SevenNet-l3i5 (machine-learned potential) predicts that LaGeSi in I-4m2 has a lowest zone-center optical phonon frequency (negative if imaginary) of 56.07 cm⁻¹.
PET-MAD-S 1.6 (machine-learned potential) predicts that GeSi3W2 in Amm2, no. 38 has a lowest zone-center optical phonon frequency (negative if imaginary) of 153.3 cm⁻¹.
DFT (PBE) gives Co4Fe in I4/mmm, no. 139 a lowest zone-center optical phonon frequency (negative if imaginary) of 111.6 cm⁻¹.
PET-OMat-S (machine-learned potential) predicts that In2Ga3P5 in R3m has a lowest zone-center optical phonon frequency (negative if imaginary) of 44.02 cm⁻¹.
SevenNet-l3i5 (machine-learned potential) predicts that Al2CoNi2Ti in Amm2, no. 38 (remark: doubtful: it relaxed to a cell whose proportions differ from the given one's by over 8%) has a lowest zone-center optical phonon frequency (negative if imaginary) of 94.54 cm⁻¹.
MACE-MPA-0 (machine-learned potential) gives Ge2HfSi2Ti in F222, no. 22 a lowest zone-center optical phonon frequency (negative if imaginary) of 102.1 cm⁻¹.
MACE-MPA-0 (machine-learned potential) gives Al3Ni2Rh in C2/m, no. 12 a lowest zone-center optical phonon frequency (negative if imaginary) of 93.97 cm⁻¹.
DFT (PBEsol) predicts that Mn2S3Zn in Immm, no. 71 (remark: not the ground state) has a lowest zone-center optical phonon frequency (negative if imaginary) of 84.95 cm⁻¹.